DFT results

cubic perovskite lithium metatantalate by HSE06 -> VRH Poisson's ratio 0.276, polycrystalline P-wave velocity 7.585 km/s, v_t (polycrystal) 4.220 km/s, Debye temperature (elastic) 609.9 K [experimental value: LiTaO3 (R3c): longitudinal speed of sound 6.19 km/s; LiTaO3 (trigonal, R3c): Poisson's ratio 0.207 (298 K, Hill average of single-crystal elastic constants), transverse speed of sound 3.514 km/s (298 K, Hill average of measured adiabatic single-crystal elastic constants), Debye temperature 527.6 K (298 K, from elastic constants, Hill average of measured adiabatic single-crystal elastic constants)]